homogeneous gas-phase protolytic reaction between MoOF₄ and HCl producing MoOClF₃ and HF
functional: transition-state theory with Eckart tunneling on ωB97M-V//ωB97X-D3(BJ)
remark: this method missed its lab check on rates; part of the path wasn't followed, so the barrier may be higher
base-10 logarithm of the limiting high-pressure rate constant k∞ in cm³ molecule⁻¹ s⁻¹ at 100 °C: -20.2
base-10 logarithm of the limiting high-pressure rate constant k∞ in cm³ molecule⁻¹ s⁻¹ at 200 °C: -18.7
base-10 logarithm of the limiting high-pressure rate constant k∞ in cm³ molecule⁻¹ s⁻¹ at 300 °C: -17.7
base-10 logarithm of the limiting high-pressure rate constant k∞ in cm³ molecule⁻¹ s⁻¹ at 400 °C: -16.9